First-principles data

slab model of the antipolar orthorhombic Pbca ZrO2 (010) surface (free-standing, 6 cation layers), Miller indices referred to a 10.1 × 5.3 × 5.1 Å cell, under -1.5% biaxial strain, clean surfaces
functional: r²SCAN+rVV10
remark: not checked against measurements
tension-positive in-plane stress of the strain-matched bulk in the direction of the 5.01 Å cell edge: -5.94 GPa
in-plane stress σ orthogonal to the 5.01 Å cell vector (bulk reference at the same strain, + tensile, − compressive): -5.47 GPa
abs(σ_xy) of the bulk at equal strain (x ∥ 5.01 Å cell edge, xy = film plane): 0.01 GPa
surface stress f along the 5.01 Å cell axis (f > 0 for tension): 1.15 N/m
diagonal component of the surface stress tensor perpendicular to the 5.01 Å lattice vector (tension taken as positive): -0.35 N/m
absolute in-plane shear surface stress parallel to the 5.01 Å cell edge: 0.00 N/m